DFT results

## reaction WOCl4(g) + 5 SiH4(g) → WSi2(s) + 2 SiCl2(g) + SiO(g) + 10 H2(g)
r2SCAN+rVV10//rev-vdW-DF2 results
remark: this method missed its lab check, putting depositions too far uphill
electronic energy of reaction: 1.78 eV
reaction Gibbs energy at 200 °C with all gaseous species at partial pressures of 1 bar: -2.62 eV
reaction Gibbs energy at 300 °C with all gaseous species at partial pressures of 1 bar: -3.44 eV
reaction Gibbs energy at 400 °C with all gaseous species at partial pressures of 1 bar: -4.29 eV

## amorphous indium gallium zinc oxide with an atomic ratio of In:Ga:Zn = 1:4:1, O atom (bonded to 3 Ga; to 3 Ga and 1 Zn without the defect; 3.92 Å from the defect) at interstitial H (charge -1; as a hydroxyl; nearest metals Ga at 2.4 Å, Ga at 2.5 Å, In at 2.6 Å, Ga at 2.7 Å and In at 2.9 Å)
r2SCAN results
remark: such values missed their lab check; a learned potential made the glass; metals trap two of the electrons, and in HSE06 such forms are almost never as stable as charge +1; includes a lasting rearrangement of the glass
C_Q (e²qQ/h) of ¹⁷O: 4.15 MHz
asymmetry parameter of the nuclear quadrupole interaction: 0.58

## antipolar orthorhombic (Pbca) HfO$_2$ doped with 6.25 cat.% Ce, in-plane cell vectors of the polar phase's (111) plane scaled by +1% biaxial strain, own orientation of lowest energy, one special quasi-random Hf$_{30}$Ce$_2$O$_{64}$ cell
r2SCAN+rVV10 results
volume/cation: 33.84 Å3
(σ$_{xx}$ + σ$_{yy}$)/2 with z along the plane normal, tensile positive: 4.6 GPa

## isolated Se⁰–Ba⁰ atom pair, lowest electronic state found, head-on collision, vs. center-of-mass energy
scalar-relativistic r2SCAN results
remark: not checked against measurements
closest-approach distance at 1000 eV: 0.683 angstrom
closest-approach distance at 3000 eV: 0.4803 angstrom

## Y5Ru2 (C2/c), r2SCAN structure, axes b < c < a
r2SCAN + spin-orbit coupling + Boltzmann transport with a constant relaxation time results
remark: the same calculation in r2SCAN missed its lab check on Hall coefficients for a constant mean free path
orientationally averaged weak-field ordinary Hall coefficient at 295 K: -12.0 ×10⁻¹⁰ m³/C

## the gas-phase dissociative electron attachment e⁻ + NbO(NH2)2 → NbO(NH2)⁻ + NH2
CCSD(T)//ωB97X-D3(BJ) results
remark: not checked against measurements; some of this molecule's thresholds have a large triples correction; a ground state's spin is unsure
thermochemical onset at 0 K: 3.57 eV

## 3C-SiC (F-43m) with Bi on 6.25% of the C sites (3.0×10²¹ cm⁻³), periodic array of neutral dopants, at the undoped r2SCAN lattice, no spin-orbit coupling
HSE06 on r2SCAN geometries results
remark: not checked against measurements
computed E$_g$ (undoped host): 2.223 eV

## SiCl$_2$I* → SiClI* + Cl* on the Si-terminated C54-TiSi$_2$(111) surface
rev-vdW-DF2 results
remark: not checked against measurements
reaction energy for separately adsorbed reactants and products: 0.09 eV